Calculated properties

ωB97X-D3(BJ) predicts that the vapor-phase oxidative addition (OA) step RhCl(CO) + SiHCl3 → RhH(SiCl3)Cl(CO) has a Hirshfeld charge on the Rh in the product of 0.28 e. ωB97X-D3(BJ) gives the formation of RhH(CH3O)(acac)(cod) from Rh(acac)(cod) and CH3OH by gas-phase oxidative addition (acac: acetylacetonate, cod: 1,5-cyclooctadiene) (remark: a species has a lower, rearranged form) a Hirshfeld charge on the Rh in the product of 0.49 e.